Ba1 F1 Mn1 P1 [P4/nmm, no. 129], neutral P self-interstitial, supercell of 32 atoms by PBEsol => max. displacement of host atoms 0.447 Å
Sb3O4Cl [P2/c], neutral Cl interstitial, 32-atom cell by r2SCAN => max. displacement of host atoms 1.470 Å